DFT results

yttrium gallium selenide (YGaSe$_{3}$) [Pnma] by PBEsol -> formation energy per atom -1.1 eV per atom
Mn2S3 [R-3c] by PBEsol -> density of electronic states g(E) within roughly 0.2 eV on either side of the Fermi level 0.552 states/eV per atom, maximum spin magnetic moment on a single atom 2.124 Bohr magnetons